Compound	Symmetry	Case	Theory	Result
ordered MoSe<sub>1.6</sub>Te<sub>0.4</sub>	-	neutral Se vacancy defect (VSe) (site 7 of 8) in a sheet, 30-atom supercell	r2SCAN+rVV10	electron affinity (EA) 4.5 eV
(100)-oriented orthorhombic Al<sub>2</sub>SSe<sub>2</sub> surface	#44	11.4 Å thick film	LDA	valence band maximum below the vacuum level 6.5 eV
(110)-oriented tetragonal Co<sub>3</sub>Pt<sub>4</sub>Cu surface	#123	7.6 Å thick film	r2SCAN	workfunction 5.1 eV
orthorhombic HfZr<sub>2</sub>TiN<sub>2</sub>	#38	substitutional C impurity at the N site (CN) (next to 2 Hf, 2 Ti and 2 Zr), on 1 of 8 sublattice sites	r2SCAN	a-axis length 3.236 angstrom; cell length b 7.689 angstrom; c 7.275 angstrom; average distance from the dopant site to its 6 nearest neighbors 2.237 angstrom; relative change in volume per atom 0.726 %